{"compound": "GaIn2P2As", "space_group": "Pm", "system": "neutral phosphorus vacancy (V_P) (site 4 of 4), 24-atom cell, from the pure elements", "method": "r2SCAN", "formation energy [eV]": 2.92}
{"compound": "Ta3W2Mo4", "space_group": "P-3m1", "system": "neutral W vacancy, 36-atom cell, from the pure elements", "method": "MACE-MPA-0 (machine-learned potential)", "formation energy [eV]": 4.05}
{"compound": "Nb-Rh-Zn compound Nb2Rh3Zn", "space_group": "P4/mmm", "system": "neutral zinc vacancy (V_Zn), 24-atom cell, from the pure elements", "method": "PET-OMAD-S (machine-learned potential)", "formation energy [eV]": 2.18}
{"compound": "MgZr3O", "space_group": "Pm-3m", "system": "neutral Mg vacancy, 35-atom cell, from the pure elements", "method": "r2SCAN", "formation energy [eV]": 2.58}
{"compound": "Al2PdPt2Zr3Mg", "space_group": "Cm", "system": "neutral magnesium-on-platinum antisite defect (Mg_Pt), 27-atom cell, from the pure elements", "method": "PET-MAD-S 1.6 (machine-learned potential)", "formation energy [eV]": 3.26}
{"compound": "Pb3SnS4", "space_group": "R-3m", "system": "neutral Sn vacancy, 32-atom cell, from the pure elements", "method": "r2SCAN+rVV10", "remark": "doubtful: it includes the strain energy of another functional's geometry", "formation energy [eV]": 1.77}
{"compound": "Ti-Ta-Ru-Al compound Ti2TaRuAl4", "space_group": "Pmm2", "system": "neutral aluminum vacancy (V_Al) (site 2 of 4), 32-atom cell, from the pure elements", "method": "r2SCAN+SOC", "remark": "doubtful: it includes the strain energy of another functional's geometry", "formation energy [eV]": 2.90}
{"compound": "NbV2", "space_group": "Fd-3m", "system": "neutral Nb-on-V antisite, 24-atom cell, Nb-rich", "method": "HSE06", "remark": "doubtful: it includes the strain energy of another functional's geometry", "formation energy [eV]": 0.05}
{"compound": "Y-Sn compound Y3Sn7", "space_group": "Cmmm", "system": "neutral tin vacancy (V_Sn) (site 2 of 4), 30-atom cell, Y-rich", "method": "PBEsol", "formation energy [eV]": 0.95}
{"compound": "ordered Cd0.5Zn0.5Te", "space_group": "R3m", "system": "neutral tellurium self-interstitial (Te_i), under -3% of biaxial strain in the (0001) plane ({111} on the underlying cubic axes), 28-atom cell, from the pure elements", "method": "PBEsol", "formation energy [eV]": 2.06}
{"compound": "La-Zn-Ga compound La2ZnGa2", "space_group": "C2/m", "system": "neutral hydrogen at an interstitial site (H_i), 30-atom cell, from the pure elements", "method": "PET-OMAD-S (machine-learned potential)", "formation energy [eV]": -0.71}
{"compound": "RhPd2In4", "space_group": "I4/mmm", "system": "neutral Rh-on-Pd antisite, 28-atom cell, from the pure elements", "method": "r2SCAN+SOC", "remark": "doubtful: it includes the strain energy of another functional's geometry", "formation energy [eV]": 0.03}
{"compound": "yttrium ruthenium arsenide (YRu6As4)", "space_group": "P-6m2", "system": "neutral ruthenium vacancy (V_Ru) (12-fold site), 33-atom cell, from the pure elements", "method": "HSE06", "remark": "doubtful: it includes the strain energy of another functional's geometry", "formation energy [eV]": 1.19}
{"compound": "HInO2", "space_group": "P2_13", "system": "neutral hydrogen vacancy (V_H), 64-atom cell, from the pure elements", "method": "TM", "remark": "doubtful: it includes the strain energy of another functional's geometry", "formation energy [eV]": 2.30}
{"compound": "TiGeTe4", "system": "neutral tellurium-on-titanium antisite defect (Te_Ti) in a sheet, 36-atom cell, from the pure elements", "method": "LDA", "remark": "doubtful: it includes the strain energy of another functional's geometry", "formation energy [eV]": 3.29}
{"compound": "Fr2Ni3S4", "space_group": "Fmmm", "system": "neutral Ni vacancy (site 1 of 2), 36-atom cell, from the pure elements", "method": "r2SCAN+rVV10", "formation energy [eV]": 2.34}
{"compound": "lanthanum palladium gold antimonide (La2Pd3AuSb4)", "space_group": "P-4m2", "system": "neutral antimony vacancy (V_Sb) (site 2 of 3), 30-atom cell, from the pure elements", "method": "r2SCAN", "remark": "doubtful: the cell's symmetry or starting geometry may have kept it from a lower structure", "formation energy [eV]": 0.96}
{"compound": "sodium titanium oxide (Na2Ti6O13)", "space_group": "C2/m", "system": "neutral titanium-on-sodium antisite defect (Ti_Na), 42-atom cell, from the pure elements", "method": "vdW-DF2", "remark": "doubtful: it includes the strain energy of another functional's geometry", "formation energy [eV]": 1.29}
{"compound": "La8As3P3N", "space_group": "R-3m", "system": "neutral La vacancy (6-fold site), 30-atom cell, from the pure elements", "method": "r2SCAN+SOC", "remark": "doubtful: it includes the strain energy of another functional's geometry", "formation energy [eV]": 5.49}
{"compound": "yttrium manganese silicide (YMn2Si)", "space_group": "R3m", "system": "neutral manganese vacancy (V_Mn) (site 2 of 2), 32-atom cell, from the pure elements", "method": "PET-OMat-S (machine-learned potential)", "formation energy [eV]": 1.86}
{"compound": "ordered Sn0.25Ge0.375Si0.375", "space_group": "Amm2", "system": "neutral tin vacancy (V_Sn), 32-atom cell, from the pure elements", "method": "MACE-MPA-0 (machine-learned potential)", "formation energy [eV]": 1.46}
{"compound": "ordered Ta2.5Nb1.5CN", "space_group": "P3m1", "system": "neutral tantalum vacancy (V_Ta) (site 3 of 5), 48-atom cell, from the pure elements", "method": "LDA", "remark": "doubtful: it includes the strain energy of another functional's geometry", "formation energy [eV]": 3.38}
{"compound": "ordered HgS0.25Se0.5Te0.25", "space_group": "I-42m", "system": "neutral selenium vacancy (V_Se), 32-atom cell, from the pure elements", "method": "r2SCAN+SOC", "remark": "doubtful: it includes the strain energy of another functional's geometry", "formation energy [eV]": 1.48}
{"compound": "Sc4InC2S", "space_group": "P-6m2", "system": "neutral N interstitial, 32-atom cell, from the pure elements", "method": "PET-MAD-S 1.6 (machine-learned potential)", "formation energy [eV]": -0.55}
{"compound": "ordered Sc0.5In0.125Ga0.375N", "space_group": "P3m1", "system": "neutral nitrogen vacancy (V_N) (site 7 of 8), 48-atom cell, from the pure elements", "method": "PET-OMat-S (machine-learned potential)", "formation energy [eV]": 2.40}
{"compound": "ordered In0.5Al0.5P", "space_group": "Pmm2", "system": "neutral aluminum vacancy (V_Al) (site 3 of 3), 24-atom cell, from the pure elements", "method": "HSE06", "remark": "doubtful: it includes the strain energy of another functional's geometry", "formation energy [eV]": 5.85}
{"compound": "hafnium titanium nitride (HfTiN)", "space_group": "P3m1", "system": "neutral hafnium vacancy (V_Hf), 27-atom cell, from the pure elements", "method": "r2SCAN+SOC", "remark": "doubtful: it includes the strain energy of another functional's geometry", "formation energy [eV]": 3.68}
{"compound": "ZrSHCl", "space_group": "R3m", "system": "neutral chlorine-on-sulfur antisite defect (Cl_S), 28-atom cell, from the pure elements", "method": "LDA", "remark": "doubtful: it includes the strain energy of another functional's geometry", "formation energy [eV]": 0.55}
{"compound": "Cr-Au compound CrAu3", "space_group": "I4/mmm", "system": "neutral gold vacancy (V_Au) (site 2 of 2), 32-atom cell, Au-rich", "method": "HSE06", "remark": "doubtful: it includes the strain energy of another functional's geometry", "formation energy [eV]": 0.86}
{"compound": "yttrium copper sulfide (YCuS2)", "space_group": "P2_1/c", "system": "neutral hydrogen at an interstitial site (H_i), 32-atom cell, from the pure elements", "method": "r2SCAN", "formation energy [eV]": 1.28}
{"compound": "strontium bismuth oxide (Sr3BiO6)", "space_group": "R-3", "system": "neutral strontium-on-bismuth antisite defect (Sr_Bi) (site 2 of 2), 40-atom cell, from the pure elements", "method": "PET-OMAD-S (machine-learned potential)", "formation energy [eV]": 2.41}
{"compound": "Nb-V-W compound NbVW", "space_group": "Imma", "system": "neutral tungsten vacancy (Vac_W), 36-atom cell, from the pure elements", "method": "SOGGA11", "remark": "doubtful: it includes the strain energy of another functional's geometry", "formation energy [eV]": 2.78}